At the transition-state theory on r2SCAN+rVV10 level, the reaction Si-O + H2O → Si-OH + H-O of one molecule with one Si-O bond in glassy SiO_x at x = 1.5 (Si₄₄O₆₆ structural model) (one site picked for a low-lying product, d(Si–O) = 1.63 Å, ∠Si–O–Si = 153°, attacked Si bound to 4 O, leaving O to 2 Si) (remark: not checked against measurements; the glass is a bond-switching model; may be several orders of magnitude too high; no tunnelling or back reaction) shows a log10 of the rate constant in s⁻¹ from the pre-reaction complex at 25 °C of -11.4 and a log₁₀ k_eff (effective rate per bond in s⁻¹, equilibrium with 1 bar gas, 25 °C) of -11.4.